First-principles data

DFT-r2SCAN gives BaIrPtGa2 (space group P4/nmm) a volume per atom of 21 A^3/atom. DFT-r2SCAN gives neutral interstitial germanium (Ge_i) in Sn3GeO8 (space group Cm) (36-atom supercell) (remark: doubtful: the moment doesn't fit the electron count, so bands are partly filled on this k-mesh) a total magnetization of the cell of 0.741 μ_B and a maximum local spin moment of 0.161 μ_B.